{"formula": "MoIrNi", "sg": "P2_1/m", "case": "(001) in-plane biaxial strain of -0.5%", "xc": "HSEsol", "electronic density of states near the Fermi level (within about 0.2 eV) [states/eV per atom]": 0.530, "elastic strain energy [meV/atom]": 1.013, "half-trace of the in-plane stress tensor (compression negative) [GPa]": -2.399}
{"formula": "TaAs", "sg": "Fm-3m", "xc": "HISS", "electronic density of states near the Fermi level (within about 0.2 eV) [states/eV per atom]": 0.630, "mean carrier speed at the Fermi energy [10⁵ m/s]": 7.633}
{"formula": "Zn4NiMnGa2", "sg": "P4/mmm", "xc": "DFT-PBEsol", "remark": "not the ground state", "electronic density of states near the Fermi level (within about 0.2 eV) [states/eV per atom]": 0.529, "DOS spin polarization near EF [%]": -32.22, "stiffness matrix element C11 [GPa]": 100.4, "stiffness matrix element C12 [GPa]": 75.65, "stiffness matrix element C13 [GPa]": 97.73, "stiffness matrix element C33 [GPa]": 154.9}
{"formula": "hexagonal C40 titanium disilicide", "case": "uniaxially strained by +1.5% along [1-100], zero transverse strain", "xc": "v2-sregTM", "electronic density of states near the Fermi level (within about 0.2 eV) [states/eV per atom]": 0.397}
{"formula": "HfTiNi2Si2", "sg": "Amm2", "xc": "SCAN", "electronic density of states near the Fermi level (within about 0.2 eV) [states/eV per atom]": 0.522}
{"formula": "TaZn7", "sg": "Fm-3m", "case": "uniaxially strained by +3% along [111]", "xc": "WC", "electronic density of states near the Fermi level (within about 0.2 eV) [states/eV per atom]": 0.301}
{"formula": "PuSbTe", "sg": "P4/nmm", "xc": "DFT (LDA)", "electronic density of states near the Fermi level (within about 0.2 eV) [states/eV per atom]": 2.212, "DOS spin polarization near EF [%]": 88.72, "largest atomic spin magnetic moment [μB]": 4.805}
{"formula": "NiAg4", "sg": "Immm", "case": "constrained to the AuAg4 lattice", "xc": "r²SCAN+rVV10", "electronic density of states near the Fermi level (within about 0.2 eV) [states/eV per atom]": 0.553}